Within r²SCAN, InHo3S6 in Pnnm is found to have a formation energy of -1.99 eV per atom.